pyrite FeS2: calculated and measured properties

Lattice constant a
- lab: 5.42 Å (C2 (pyrite type), diffraction)
- calculated, HSE06: 5.422 Å
- calculated, r2SCANh: 5.415 Å
- calculated, vdW-DF2: 5.62 Å
- calculated, rev-vdW-DF2: 5.387 Å
- calculated, PBEsol: 5.328 Å
- calculated, LDA: 5.284 Å
- calculated, PBE: 5.404 Å
- calculated, PBE0: 5.424 Å
- calculated, BLYP: 5.539 Å
- calculated, r2SCAN: 5.403 Å
- calculated, HSEsol: 5.353 Å
- calculated, r2SCAN+D3: 5.375 Å
- calculated, vdW-DF3-opt2: 5.38 Å
- calculated, B3LYP: 5.546 Å

Density
- lab: 5 g/cm³ (298 K)
- lab: 5.018 g/cm³ (pyrite)
- lab: 4.9 g/cm³ (pyrite)
- calculated, PBE: 5.05 g/cm³
- calculated, r2SCAN+rVV10: 5.1 g/cm³
- calculated, LDA: 5.394 g/cm³
- calculated, PBEsol: 5.268 g/cm³
- calculated, r2SCAN: 5.05 g/cm³

C44
- lab: 105.5 GPa (pyrite, single crystal, 298 K)
- calculated, PBE: 112 GPa
- calculated, OFR2: 118 GPa
- calculated, PBE0: 120 GPa
- calculated, vdW-DF: 97.11 GPa
- calculated, HSE06: 119 GPa
- calculated, MS2: 119 GPa
- calculated, vdW-DF2: 84.4 GPa
- calculated, PBEsol: 124.1 GPa
- calculated, r2SCAN: 121 GPa
- calculated, optB86b-vdW: 116 GPa
- calculated, vdW-DF3-opt2: 117 GPa
- calculated, r2SCAN+D4: 125 GPa
- calculated, LDA: 133 GPa
- calculated, r2SCAN0: 119 GPa